Calculated properties

formula  space group  case  method  result
V2CaBaO6  P-6m2, No. 187  in the unit cell of BaCaMn2O6  GGA-PBE  mean distance to the nearest neighbour 2.111 Å; mean distance from the V site to its 6 nearest neighbours 1.943 Å
Bi2Te2S  -  2D sheet, biaxially strained in plane by +4%  GGA-PBE  mean distance to the nearest neighbour 3.079 Å; height between the outermost atoms 6.792 Å; shortest distance from S to its first shell of neighbours 3.072 Å; longest distance from S to its first shell of neighbours 3.072 Å